First-principles data

Task: estimate the LDA result for ordered Zn0.5Cd0.5AlI4 (P1, triclinic).
Answer: ΔEf -1.05 eV per atom

Q: What does HSE06 give for InAl3N3Sb (P3m1, trigonal) (remark: doubtful: it includes the strain energy of another functional's geometry)?
A: The ΔEf is -0.95 eV per atom.

Task: estimate the LDA result for the scandium titanium tantalum oxide ScTi2TaO8 (I-4m2, tetragonal) (remark: doubtful: it includes the strain energy of another functional's geometry).
Answer: ΔEf -3.35 eV per atom

Task: estimate the PBEsol result for MgZrZn2 (Amm2).
Answer: ΔEf -0.16 eV per atom

Q: What does PBEsol give for CaCdLaAg intermetallic (P4mm, tetragonal)?
A: The ΔEf is -0.30 eV per atom.

Task: estimate the r2SCAN+D4 result for the gold aluminum sulfide AuAlS2 (P63/mmc, hexagonal).
Answer: ΔEf -0.92 eV per atom

Task: estimate the PBEsol result for Sn2Sb2Te4Se (Cm, monoclinic).
Answer: ΔEf -0.17 eV per atom

Task: estimate the rev-vdW-DF2 result for aluminum monoselenide (R3m, rhombohedral).
Answer: ΔEf -0.74 eV per atom

Task: estimate the BEEF-vdW result for the lutetium niobium vanadium oxide Lu2NbVO8 (I-4, tetragonal).
Answer: ΔEf -3.11 eV per atom

Q: What does SOGGA11 give for Ta2TiW3 intermetallic (Cmmm, orthorhombic)?
A: The ΔEf is -0.02 eV per atom.

Q: What does HSE06 give for Sr5CaAg4Hg2 (C2/m)?
A: The ΔEf is -0.31 eV per atom.

Task: estimate the LDA result for Hf4AuC2P (P-6m2, hexagonal).
Answer: ΔEf -0.98 eV per atom